First-principles data

vdW-DF-cx gives a manganese atom occupying a mercury lattice site (MnHg) in metacinnabar (mercury sulfide) (1 in 16) a net spin moment of the cell of 4.926 μB and a largest spin moment on one atom of 4.432 μB. r²SCAN gives AgInSn₂(110) [P4/mmm, tetragonal] (9.3 Å film) a density of states within about 0.2 eV of the Fermi level of 0.421 states/eV per atom. PBEsol predicts that a neutral Ni vacancy (site 2 of 3) in Ni5Si [Cmmm] (36-atom cell) has a density of states within about 0.4 eV of the Fermi level of 1.170 states/eV per atom, a spin polarisation near the Fermi level of -10.57 % and a largest spin moment on one atom of 0.162 μB. r²SCAN predicts that C substituting for N (site 2 of 3) in Ca3N2 [C2/m] (1 in 12) has a net spin moment of the cell of 1 μB. r²SCAN+SOC predicts that Ru₃Sc₄Si(110) [P4/mmm, tetragonal] (11.4 Å film) has a work function of 4.12 eV. r²SCAN+SOC predicts that a neutral antimony vacancy defect (VSb) in NPtSbSr₂ [P4/mmm, tetragonal] (30-atom cell) has a density of states within about 0.4 eV of the Fermi level of 0.260 states/eV per atom. HSE06 gives ScNbO₄ (scandium niobate) [C2/c, monoclinic] a volume of 10.9 Å³ per atom. PBEsol gives a neutral magnesium antisite on the silver site (MgAg) (8-fold site) in Ag₄AlMg₃ [R3̄m, rhombohedral] (32-atom cell, from the pure elements) a formation energy of 0.71 eV. PBEsol predicts that the (101) surface of Sr5Mg4Zn [P4/mmm] (4.0 Å film) has a mean distance to the nearest neighbour of 3.330 Å, a distance between the film's outermost nuclei of 2.956 Å and a shortest distance between two atoms of 3.193 Å. TASK gives CdCl₆Rb₂Sn(101̄0) [R3̄, rhombohedral] (8.7 Å film) a theoretical smallest direct gap of 4.377 eV. DD-r²SCANH predicts that a cobalt atom occupying a hafnium lattice site (CoHf) in cotunnite hafnia [Pnma, orthorhombic] (25% Co) has a net spin moment of the cell of 1 μB and a largest spin moment on one atom of 1.564 μB. r²SCAN+rVV10 gives Y substituting for V in Ba3V2O8 [R-3m] (1 in 4) (remark: doubtful: it includes the strain energy of another functional's geometry) a substitution energy of 4.33 eV. r²SCAN+D3(BJ) predicts that Ga₂MgZn₆(010) [Immm, orthorhombic] (7.4 Å film) has a surface energy of 1.05 J/m². PBEsol predicts that Co₆IrRh₃Ru₄ [Pm, monoclinic] has a mean distance from Rh to its 12 nearest neighbours of 2.609 Å and a mean distance from Ir to its 12 nearest neighbours of 2.624 Å. PET-MAD-S 1.6 (machine-learned potential) predicts that a tin atom occupying a magnesium lattice site (SnMg) (4-fold site) in AlBa₂In₄Mg₃ [C222, orthorhombic] (1 in 9) has a substitution energy of -0.11 eV. r²SCAN gives Li₅N₄Re(010) [Pmmn, orthorhombic] (6.7 Å film) (remark: doubtful: it includes the strain energy of another functional's geometry) a surface energy of 1.05 J/m².